When ordered SnS₁.₅Te₀.₅ (space group P1) is calculated with HSE06+D3(BJ), the density of states within about 0.4 eV of the Fermi level is 0.085 states/eV per atom. We ran rVV10 on a sheet of PbCdSn2S4 (space group Pm) (2 layers) (remark: doubtful: this method may have relaxed the cell to another structure than the given one) and found that its cleavage energy is 0.63 J/m2. We ran HSE06 on a neutral Zn vacancy in chalcopyrite ZnGeSb2 (space group I-42d) (32-atom cell) and found that its calculated widest gap near the Fermi level is 0.436 eV and its calculated gap between filled and empty levels is 0.000 eV. We ran rVV10 on a sheet of Y2GeCl2 (space group P-3m1) (1 layer) and found that its energy of formation is -1.73 eV/atom. When a (112̄0)-oriented surface of ordered Cd₀.₆Hg₀.₄Se₀.₂Te₀.₈ (space group R3m) (4.5 Å film) is calculated with PBEsol, the electron affinity is 3.61 eV. When an antimony atom occupying a germanium lattice site in TiGeO₄ (space group P2₁2₁2) (1 in 8) is calculated with PET-OMat-S (machine-learned potential), the substitution energy is 0.58 eV. When neutral phosphorus on the cadmium site in barium cadmium diphosphate (BaCdP₂O₇) (space group P1̄) (44-atom cell) is calculated with B3LYP, the calculated widest gap near the Fermi level is 3.114 eV, the calculated gap between filled and empty levels is 3.114 eV, the net spin moment of the cell is 1 μB and the largest spin moment on one atom is 0.262 μB. When a (010)-oriented surface of Pd₄Cu₅ (space group Immm) (8.0 Å film) is calculated with HSE06, the density of states within about 0.2 eV of the Fermi level is 0.363 states/eV per atom. We ran r2SCAN on a neutral missing barium atom in Ba₂Au₃ (space group R3̄m) (35-atom cell, Au-rich) and found that its defect formation energy is 1.14 eV. When Mo₂HfTaC₂N₂ (space group C2/m) is calculated with PET-MAD-S 1.6 (machine-learned potential), the energy of formation is -0.69 eV/atom. We ran PBEsol on a (100) film of HfZrMo (about 8 Å thick, with Nb for the outermost Zr) and found that its work function is 3.63 eV. When PdAu₂Zn₆ (space group C2/m) is calculated with HISS, the calculated band gap is 0.00 eV. We ran LDA on NiAgAl₂ (space group P4/mmm) and found that its density of states within about 0.4 eV of the Fermi level is 0.270 states/eV per atom. We ran r2SCAN on ordered Sn₁.₂₅Si₀.₇₅GeC (space group Cm) and found that its volume is 19.0 Å³/atom. When CoPt₄Cu₃ (space group P1) is calculated with MACE-MPA-0 (machine-learned potential), the volume is 13.8 Å³/atom. We ran HSE06 on a platinum atom occupying a manganese lattice site in NaMnSi₂O₆ (space group C2/c) (1 in 4) and found that its lattice constant a is 9.719 Å, its lattice constant b is 8.899 Å, its lattice constant c is 5.331 Å, its mean distance from the doped site to its 6 nearest neighbours is 2.000 Å and its change in volume per atom is 2.884 %.